## TlAgS (P4/nmm, #129)
MN12-L results
harmonic average of the effective mass of holes over crystal directions: 0.782 m_0
optical transition energy (median): 3.478 eV